formula, symmetry, case, method, remark, result
orthorhombic zirconium monosilicide, "Cmcm, #63", "off-stoichiometric, +0.2 at.% Si", r2SCAN + transition-state theory with r2SCAN vibrations, this method missed its lab check on diffusion in compounds; a lower path may exist, "activation energy for net-transport (non-tracer) diffusion of whole formula units along the b axis at 300 °C 5.43 eV; base-10 logarithm of the formula-unit diffusion coefficient for net, non-tracer transport along [010], in cm²/s, at 100 °C -74.3; base-10 logarithm of the formula-unit diffusion coefficient for net, non-tracer transport along [010], in cm²/s, at 300 °C -48.8; base-10 logarithm of the formula-unit diffusion coefficient for net, non-tracer transport along [010], in cm²/s, at 400 °C -41.7; D_0 for net transport of whole formula units (not tracer), ∥ b 0.08 cm²/s; activation volume of the effective mass-transport diffusion coefficient of complete formula units, non-tracer, ∥ b 1.46 atomic volumes"
neutral C atom interacting with a neutral In atom in vacuum, -, "lowest-energy state found, with respect to the isolated atoms", scalar-relativistic PBE0, not checked against measurements, interaction energy at a separation of 1 Å 48.09 eV; interaction energy at a separation of 1.1 Å 30.68 eV; interaction energy at a separation of 1.2 Å 19.33 eV; interaction energy at a separation of 1.3 Å 11.78 eV; interaction energy at a separation of 1.4 Å 6.728 eV; interaction energy at a separation of 1.5 Å 3.389 eV
amorphous Ga2O3, -, "Ga atom (bonded to 5 O; 3.97 Å from the defect) at an O vacancy holding two H (charge 0; as two H on metals; the missing O was bonded to 4 Ga; nearest metals Ga at 1.8 Å, Ga at 2.1 Å, Ga at 2.2 Å, Ga at 2.3 Å and Ga at 3.2 Å)", HSE06 on r2SCAN geometries, such values missed their lab check; a learned potential made the glass, C_Q(⁷¹Ga) 15.4 MHz
unsupported 8-cation-layer (110) slab cleaved from ferroelectric o-Hf0.5Zr0.5O2 (Pca21), -, "polar axis: c, ordering: alternate Hf and Zr planes, adsorbate loading per face: 2 H2O per 37 Å²", r2SCAN on r2SCAN+rVV10 geometries, not checked against measurements, "energy above the monoclinic bulk (space group P21/c), with H2O referenced to the free molecule at 0 K 78.8 meV per cation; relative energy of the parent bulk polymorph, referenced to bulk monoclinic P21/c 55.3 meV per cation"
clean Rh(111), -, "N atom (bonded to 3 Rh of the surface) of adsorbed atomic N, surface coverage 1.01 nm⁻²", RPBE ΔSCF on r2SCAN+rVV10 geometries, -, BE(N 1s) relative to the Fermi edge with single-line experimental calibration 397.45 eV
gaseous ZnEt(NHtBu), -, name: (tert-butylamido)(ethyl)zinc, binary-encounter-Bethe (BEB) theory on Hartree-Fock orbitals with an ωB97M-V threshold, not checked against measurements, electron-impact total ionization cross section (TICS) at 50 eV 19.9 Å²; electron-impact total ionization cross section (TICS) at 70 eV 21.3 Å²; electron-impact total ionization cross section (TICS) at 100 eV 21.0 Å²; electron-impact total ionization cross section (TICS) at 200 eV 17.0 Å²; electron-impact total ionization cross section (TICS) at 500 eV 10.3 Å²; electron-impact total ionization cross section (TICS) at 1000 eV 6.36 Å²
"dehydrated a-SiO2 (strained, exposed Si sites, 1.4 free OH nm⁻²)", -, "B atom (in BCl2; bonded to 2 Cl, and to O of the surface) of reacted BCl3 (split into BCl2 (on O) and Cl (on Si)), surface coverage 0.69 nm⁻²", HSE06 ΔSCF on r2SCAN+rVV10 geometries, "not checked against measurements; one small patch, and a learned potential made the glass; the surface is metastable, as it has a lower form; other products may be lower", B 1s core-level shift with respect to B bound to 3 Cl atoms in gaseous BCl3 -0.74 eV
pristine NiAl (110) facet, -, "surface Al atom (bonded to 6 Ni and 2 Al, and to Cl of the adsorbate; 0.2 Å above the adsorbate-free surface's top heavy atom; one of 4 alike) beside intact adsorbed WCl5, surface coverage 1.08 nm⁻²", RPBE ΔSCF on r2SCAN+rVV10 geometries, "its lab check passed, but had no case like this", Al 2p3/2 core-level shift with respect to the substrate line 0.16 eV
dissociation step *SiH(CH3)2 → *SiHCH3 + *CH3 on the (0001) facet of Ru, -, -, harmonic transition-state theory on optB88-vdW//rev-vdW-DF2, the same calculation in rev-vdW-DF2 missed its lab check on barriers, log₁₀ of the forward rate constant k_f (s⁻¹) at 200 °C 8.3; log₁₀ of the forward rate constant k_f (s⁻¹) at 300 °C 9.1; log₁₀ of the forward rate constant k_f (s⁻¹) at 400 °C 9.6
gas-phase reaction Hf(CH3)2Cp2 + cyclo[OSiH2OSiH2OSiH2] → Hf(OSiH2OSiH2OSiH2(cyclo[CHCHCHCHCH]))(CH3)2Cp, -, second reactant: a molecular model of a siloxane ring of three Si; surface modeled: silica, transition-state theory with Eckart tunneling on PBE0-D3(BJ)//ωB97X-D3(BJ), "not checked against measurements; another of the model's groups binds in the highest saddle, which may lie too low", log10(k_∞/cm³ molecule⁻¹ s⁻¹) at 100 °C -37.6; log10(k_∞/cm³ molecule⁻¹ s⁻¹) at 200 °C -33.0; log10(k_∞/cm³ molecule⁻¹ s⁻¹) at 300 °C -29.9; log10(k_∞/cm³ molecule⁻¹ s⁻¹) at 400 °C -27.8
tetragonal hafnium silicate, "I41/amd, #141", "aluminum at the silicon position (AlSi), charge 0, spin 1/2, about Cs symmetry, nucleus: O with 1 Si at 1.63 Å and 2 Hf at 2.12 to 2.27 Å, 2.8 Å from the atom with the most spin, mean of 2 alike", DD-PBE0 on HSE06 geometries, "a lower, rearranged state exists", ¹⁷O A_iso -2.70 MHz; electron–nuclear dipolar coupling constant T for ¹⁷O (A∥ = A_iso + 2T) -3.05 MHz; e²qQ/h for ¹⁷O -2.67 MHz; Voronoi atomic spin population ρ 0.015 electrons
elementary step H2* + I* → HI* + H* on Al3Ti(110) with Al termination, -, -, harmonic transition-state theory on rev-vdW-DF2, this method missed its lab check on barriers, "common logarithm of the rate constant of the forward reaction in s⁻¹ per site, at 200 °C and unit coverages -4.9; common logarithm of the rate constant of the forward reaction in s⁻¹ per site, at 300 °C and unit coverages -2.4; common logarithm of the rate constant of the forward reaction in s⁻¹ per site, at 400 °C and unit coverages -0.6; log10 of the reverse rate constant in s⁻¹ at 300 °C, per site at unit coverages 10.6"